DFT results

According to r²SCAN-D4//ωB97X-D3(BJ), gaseous ZrEt⁺ (triplet, rearranged, cation of: ethylzirconium) (remark: the singlet is spin-contaminated, so the true gap is probably about twice this) has a ΔE<sub>elec</sub>(singlet − triplet) of 0.23 eV.
According to ωB97M-V//ωB97X-D3(BJ), gaseous FeCpH(CO) (name: carbonyl(cyclopentadienyl)hydridoiron) (remark: the singlet is spin-contaminated, so the true gap may differ much) has a ΔE<sub>elec</sub>(singlet − triplet) of 0.40 eV.
According to ωB97M-V//ωB97X-D3(BJ), gaseous TaMe4⁻ (triplet, anion of: tetramethyltantalum) (remark: the singlet is spin-contaminated, so the true gap is probably about twice this) has a ΔE<sub>elec</sub>(singlet − triplet) of 0.22 eV.
According to ωB97M-V//ωB97X-D3(BJ), gaseous Bi(OMe) (name: methoxobismuth) (remark: the singlet is spin-contaminated, so the true gap is probably about twice this) has a ΔE<sub>elec</sub>(singlet − triplet) of 0.22 eV.